Calculated properties

C40 VSi2(0001) / 4 atomic planes of hcp Ru(0001) / C40 VSi2(0001) junction, ordered bottom → top, 1:3:1 lateral supercell, strained ≤2.2%, close-packed directions in parallel
functional: r²SCAN
remark: this method missed its lab check; an idealized interface
work of adhesion (between the lower VSi2 and the Ru): 4.75 J/m²

Ru2Al3(110) (Os2Al3 type) / Ru(0001) (hcp, 4 atomic layers) / Ru2Al3(110) (Os2Al3 type) stack, bottom layer first, near-coincidence cell with 3, 15 and 3 surface unit cells, strain no more than 2.3%, twist angles between neighbouring crystals' close-packed directions θ_1 = 25°, θ_2 = 25°
functional: PBEsol
remark: the same calculation in r2SCAN missed its lab check; an idealized interface
work of adhesion (between the lower Ru2Al3 and the Ru): 4.27 J/m²

the fcc Al(111) / B20 CoSi(001) junction, listed from the bottom up, matched at 15:5 surface cells, strained by up to 3%, each crystal's close-packed rows turned from the last one's by 3°
functional: r²SCAN
remark: this method missed its lab check; an idealized interface
W_ad (CoSi on Al): 2.10 J m⁻²

the Mo2N (fcc metal with ordered N in half of its octahedral holes)(001) / fcc Rh(111) junction, listed from the bottom up, matched at 5:15 surface cells, strained by up to 1.9%, each crystal's close-packed rows turned from the last one's by 4°
functional: PBEsol
remark: the same calculation in r2SCAN missed its lab check; an idealized interface
adhesion work W_a of Rh on underlying Mo2N: 3.74 J m⁻²